Computed values

r2SCAN+rVV10 run on bilayer of MoSiGeN4 (N-Ge-N-Mo-N-Si-N from the bottom) on MoSiGeN4 (N-Si-N-Mo-N-Ge-N from the bottom) in AbBcBbA BaAcAaB stacking, sites labeled bottom to top, uppercase for anions and lowercase for cations (remark: not checked against measurements) finished: van der Waals gap (distance between facing atomic planes) = 2.778 angstrom, in-plane rigid-layer mode frequency = 23.0 1/cm, LB mode frequency (rigid-layer approximation) = 34.8 1/cm